Within r2SCAN, Al₂Si₂O₇ in C2/m, No. 12 (remark: doubtful) is found to have a m_h* (harmonic average over directions) of 1.909 m0.
Al4InGaP4As2 in Cm was studied in PBEsol, where its m_h* (harmonic average over directions) equals 0.258 m0 and its ΔE_mix vs. Cm In₅GaP₄As₂ and Cm Al₅GaP₄As₂ equals 4.497 meV per atom.
KRbTiBrCl₅ in Imm2, No. 44 was studied in r2SCAN (remark: doubtful), where its m_h* (harmonic average over directions) equals 1.231 m0.
A sheet of Mn2GeBr6 in C2/m (2 layers) was studied in HISS, where its m_h* (harmonic average over directions) equals 1.077 m0 and its highest spin magnetic moment among all atomic sites equals 4.693 μB.
Within HISS+SOC, Sc₂Ga₃AlN₆ in C2/m, No. 12 (remark: doubtful) is found to have a m_h* (harmonic average over directions) of 0.621 m0.
A sheet of PoHgSe2 in C2/m (2 layers) was studied in r2SCAN+D3(BJ), where its m_h* (harmonic average over directions) equals 0.383 m0.
Within rev-vdW-DF2, a 2D sheet of AgP₂BiSe₆ in R3̄, No. 148 (1 monolayer) is found to have a m_h* (harmonic average over directions) of 0.945 m0.
Within HSE06+D3, a 2D sheet of MgS₂C₂O₆F₆ in R3̄, No. 148 (1 monolayer) (remark: doubtful) is found to have a m_h* (harmonic average over directions) of 6.415 m0.
Within TASK, ordered NaSbSe₁.₅S₀.₅ in Pm, No. 6 (remark: doubtful) is found to have a m_h* (harmonic average over directions) of 0.922 m0.
Within mBEEF, SrPb₂Te₃ in C2/m, No. 12 (remark: doubtful) is found to have a m_h* (harmonic average over directions) of 0.194 m0.
CoPSe in Pca2₁, No. 29 was studied in PBEsol (remark: doubtful), where its m_h* (harmonic average over directions) equals 0.455 m0.
Within TPSS, lonsdaleite (C) is found to have a m_h* (harmonic average over directions) of 0.454 m0. In the lab, C (diamond, Fd-3m) shows a hole mass of 0.75 m_e (298 K).
Within r2SCAN, MgCdZn2O4 in I-4m2 (remark: doubtful) is found to have a m_h* (harmonic average over directions) of 0.687 m0.
CdAl₄AsP₃S in Pm, No. 6 was studied in r2SCAN, where its m_h* (harmonic average over directions) equals 0.426 m0, its median optical transition energy equals 5.293 eV and its ΔE_mix vs. R3m CdAl₄P₄S and R3m CdAl₄As₄S equals 2.278 meV per atom.
Within r2SCAN+rVV10, MnPdO₄ in C2/m, No. 12 (remark: not the ground state; doubtful) is found to have a m_h* (harmonic average over directions) of 2.676 m0.
Within r2SCAN, CsRhSe₂ in R3m, No. 160 is found to have a m_h* (harmonic average over directions) of 1.196 m0.